Calculated properties

interstitial O near the interface of amorphous ZrO2 on amorphous Al2O3, 0.9 Å into the amorphous Al2O3 from interface 1, bonded to 2 Al + 1 Zr at charge +2, bonded to 3 Al at charge -2
functional: HISS
remark: one site in one model; the defect moves or rebonds away from this site; not converged with the cell's size; its depth differs with its charge; the same calculation in HSE06 missed its lab check
transition level above valence band of amorphous ZrO2 (0/-2): 2.73 eV